the relaxation of a second structure type (r2SCAN) predicts that cubic PdIn2 [#225] has a calculated change of the functional's gap to the rutile form of 0.00 eV and a change of volume to the rutile form of 15.2 %.

the relaxation of a second structure type (r2SCAN) gives fluorite-type PtGa2 [#225] a calculated change of the functional's gap to the rutile form of 0.00 eV and a change of volume to the rutile form of 18.2 %.

the relaxation of a second structure type (r2SCAN) gives ceria (CeO2) a calculated change of the functional's gap to the rutile form of 0.14 eV and a change of volume to the rutile form of 17.6 %.

the relaxation of a second structure type (r2SCAN) gives NiSi2 [Fm-3m] a calculated change of the functional's gap to the rutile form of 0.00 eV and a change of volume to the rutile form of 16.6 %.

the relaxation of a second structure type (r2SCAN) predicts that fcc ScH2 has a calculated change of the functional's gap to the rutile form of 0.00 eV and a change of volume to the rutile form of 15.7 %.

the relaxation of a second structure type (r2SCAN) gives cubic IrSi2 [#225] a calculated change of the functional's gap to the rutile form of 0.00 eV and a change of volume to the rutile form of 19.9 %.

the relaxation of a second structure type (r2SCAN) gives fluorite-type RaF2 a calculated change of the functional's gap to the rutile form of -0.73 eV and a change of volume to the rutile form of 20.2 %.

the relaxation of a second structure type (r2SCAN) gives Sr2Rh [Fm-3m] a calculated change of the functional's gap to the rutile form of 0.00 eV and a change of volume to the rutile form of 12.1 %.